Formula	Space group	Method	ΔE_f [eV per atom]	lab value
Sr₃BiBO₃	P6₃/mmc	GGA-PBE	-2.29	-
Na₂PdH₂	I4/mmm	r²SCAN	-0.33	-
NaAuO	I4/mmm	GGA-PBE	-0.84	-
B1 lanthanum monosulphide	-	GGA-PBE	-2.17	formation enthalpy -456 kJ/mol (298 K)
Rb₂CuInCl₆	P3̄m1	r2SCAN+rVV10	-1.65	-
PtRh₂O₄	P3̄m1	r²SCAN	-0.72	-
Gd8O8Br3	C2/m	r2SCAN+rVV10	-3.12	-
face-centered cubic platinum	-	r²SCAN	0.00	-